Computed values

[r2SCAN+rVV10 with HSE06 band edges] ordered Mg₀.₅Zn₀.₅Se in P4̄m2, substitutional W impurity at the Mg site (WMg), an ordered alloy, in the growth that favours it most, with chemical potentials relative to the elements of 0 eV for W and -2.03 eV for Mg (remark: an unsure finite-size correction; not checked against measurements): charge-state +3 formation energy (EF at the VB maximum) = 0.29 eV, charge-state -3 formation energy (EF at the VB maximum) = 13.52 eV